[PBEsol + non-self-consistent spin-orbit coupling on rescaled r2SCAN geometries] niobium arsenide (space group I41md, No. 109), free-standing (001) nanofilm (thickness 1.77 nm), 12 atomic layers, unlike faces with the top one Nb-terminated, with 8.3 H atoms/nm² adsorbed in an ordered layer on the top face, 300 K, current along the more conductive in-plane <100> axis (remark: not checked against measurements; functionals differ widely on its moments): ballistic conductance per unit width = 7.96 G₀/nm, area-normalized ballistic conductance = 0.352 ×10¹⁵ S/m², area-normalized ballistic conductance relative to bulk = 7.58, electrical conductivity normalized to the bulk value for the same constant relaxation time = 6.11
[RPBE on rescaled r2SCAN geometries] nickel monoaluminide (space group Pm-3m, No. 221), free-standing (111) nanofilm (thickness 0.74 nm), 9 atomic layers, both faces Al-terminated, with 7.1 N atoms/nm² adsorbed in an ordered layer on the top face, 300 K, current along [1-21] (remark: not checked against measurements): ballistic conductance per unit width = 6.62 G₀/nm, area-normalized ballistic conductance = 0.677 ×10¹⁵ S/m², area-normalized ballistic conductance relative to bulk = 0.667, electrical conductivity normalized to the bulk value for the same constant relaxation time = 0.400, ballistic conductance ratio G/G_clean (same crystallographic direction) = 0.673
[RPBE on rescaled r2SCAN geometries] rhodium aluminide (space group Pm-3m, No. 221), free-standing (111) nanofilm (thickness 0.77 nm), 9 atomic layers, both faces Al-terminated, 300 K, current along [1-21] (remark: not checked against measurements): ballistic conductance per unit width = 5.62 G₀/nm, area-normalized ballistic conductance = 0.555 ×10¹⁵ S/m², area-normalized ballistic conductance relative to bulk = 1.28, electrical conductivity normalized to the bulk value for the same constant relaxation time = 1.21
[PBEsol on rescaled r2SCAN geometries] AlPt (space group P213, No. 198), free-standing (111) nanofilm (thickness 1.13 nm), 16 atomic layers, unlike faces with the top one Pt-terminated and cut 0.87 Å above the next Al layer, 300 K, current along [1-21] (remark: not checked against measurements): ballistic conductance per unit width = 3.19 G₀/nm, area-normalized ballistic conductance = 0.220 ×10¹⁵ S/m², area-normalized ballistic conductance relative to bulk = 1.06, electrical conductivity normalized to the bulk value for the same constant relaxation time = 0.574